Compound	Space group	System	Functional	Remark	Isotropic component of the ⁹¹Zr hyperfine tensor [MHz]
HfZrO₄	Pc	strontium–strontium complex (Sr_{Hf}–Sr_{Hf}), polar orthorhombic phase, Hf and Zr in alternate (001) planes, charge -1, spin 1/2, about C1 symmetry, nucleus: Zr with 7 O at 2.02 to 2.29 Å, 3.99 Å from the atom with the most spin	HSE06 hybrid DFT	this charge is never the stable one; the isotropic part is numerically unsure by about 3 MHz; the isotropic part lacks core polarization	-19.1
monoclinic ZrO₂	P2₁/c	beryllium substitutional on zirconium, charge -1, spin 1/2, about C1 symmetry, nucleus: Zr with 7 O at 2.05 to 2.21 Å, 2.2 Å from the atom with the most spin	DD-PBE0 on HSE06 geometries	this charge is never the stable one; the isotropic part is numerically unsure by about 3 MHz; the isotropic part lacks core polarization	13.3
zircon-type ZrSiO₄	-	hydrogen–hydrogen complex (Hᵢ–Hᵢ), charge +1, spin 1/2, about C1 symmetry, nucleus: Zr with 8 O at 2.16 to 2.49 Å, with the most spin	r2SCAN on HSE06 geometries	hardly checked against measurements for such a metal; this charge is never the stable one; much of the isotropic part may be the PAW potential's error; the isotropic part is numerically unsure by about 3 MHz; the orbital term is left out, and may be large; the isotropic part lacks core polarization; in a test radical the isotropic part was over 25% off the all-electron value	167